DFT results

We ran PBEsol on HSE06 geometries on Ni at the Ti position (Ni_Ti) in rutile (titanium dioxide) (charge +1, spin 1/2, about C1 symmetry, nucleus: Ti with 6 O at 1.82 to 2.24 Å, 2.24 Å from the atom with the most spin) (remark: not checked against measurements; this charge is never the stable one; the ground state is unsure) and found that its CQ(⁴⁷Ti) is 15.0 MHz.